wurtzite GaN (P63mc), F on N's site next to Mn on Ga's site, charge -1, spin 5/2, about C1 symmetry, nucleus: Ga with 4 N at 1.91 to 1.97 Å, 3.15 Å from the atom with the most spin by HSE06 => ⁶⁹Ga nuclear quadrupole coupling eQV_zz/h -10.5 MHz, EFG asymmetry parameter η 0.70, local spin population from Voronoi analysis 0.010 electrons, local s-channel spin population (PAW-sphere projection) 0.002 electrons, integrated p spin density inside the atomic PAW sphere 0.003 electrons, d-orbital spin population in the atom's PAW sphere 0.003 electrons